Simulation summary

Formula, Symmetry, Case, Method, Remark, Formation enthalpy [eV]
triclinic ordered In0.125Ga0.875Se, P1, "neutral gallium vacancy defect (Vac_{Ga}) (site 4 of 7), 32-atom cell, from the pure elements", PET-OMat-S+D3(BJ) (machine-learned potential), -, 2.16
HfZr2TiO8, I-4, "neutral Zr vacancy (8-fold site), 24-atom cell, from the pure elements", PBEsol, "doubtful: the run may have ended in a false, metastable or unconverged electronic or spin state", 16.95
perovskite-type RbNbO3, Amm2, "neutral O vacancy (next to 1 Nb), 30-atom cell, from the pure elements", PBEsol, -, 5.08
SnGeSi2O8, Cmm2, "neutral O vacancy (next to 1 Ge and 2 Si), 24-atom cell, from the pure elements", RPBE+D3, doubtful: it includes the strain energy of another functional's geometry, 4.28